baddeleyite-type HfO2, titanium-lithium pair (Ti_Hf–Li_i), charge 0, spin 1/2, about C1 symmetry, nucleus: Hf with 7 O at 2.06 to 2.26 Å, 3.39 Å from the atom with the most spin by DFT-HSE06 (remark: hardly checked against measurements for such a metal; the isotropic part lacks core polarization) => A_iso(¹⁷⁷Hf) 5.62 MHz, ¹⁷⁷Hf anisotropic hyperfine parameter b (A∥ = a + 2b) 0.22 MHz